Simulation summary

hexagonal manganese nickel phosphide MnNiP(11-21) (space group P-62m) / r²SCAN (remark: on the NiP side of (11−21), next to Mn and Ni) / energy of NH3's fragments side by side in r2SCAN: -0.82 eV